Calculated properties

Fe₂BaS₃ (space group Pm)
functional: r2SCAN and PBEsol+U
low-frequency dielectric constant: 17.9

Fe₂BaSe₃ (space group Pm)
functional: r2SCAN+rVV10 and PBEsol+U
low-frequency dielectric constant: 20.3